{"formula": "stack of monoclinic HfO2(010) between TiN(001) electrodes", "case": "interface index 2", "xc": "HSE", "remark": "one small model of the interface; this method failed its lab check", "electron barrier height Φ_B,n at the electrode/oxide interface [eV]": 1.05}